{"compound": "layered alpha-lithium aluminium oxide", "method": "r2SCAN", "modulus of rigidity (G) [GPa]": 115, "Young's modulus [GPa]": 278}
{"compound": "K4YSb3Te8", "space_group": "R-3m", "method": "r2SCAN+rVV10", "modulus of rigidity (G) [GPa]": 20, "Young's modulus [GPa]": 49}